DFT results

diamond-cubic germanium in Fd-3m, cubic, interstitial C atom (C_i), at the measured lattice, charge +1, spin 1/2, about C2v symmetry, nucleus: Ge with 4 Ge at 2.43 to 2.45 Å, 7.04 Å from the atom with the most spin, mean of 4 alike
functional: HSE
remark: the isotropic part lacks core polarization
principal ⁷³Ge hyperfine value (smallest in size): -1.03 MHz
principal ⁷³Ge hyperfine value (middle in size): -1.06 MHz
principal ⁷³Ge hyperfine value (largest in size): -1.52 MHz